Simulation summary

* Cu2ScLaCa2Se6 [No. 6]: SevenNet-l3i5 (machine-learned potential) formation energy per atom -1.5 eV/atom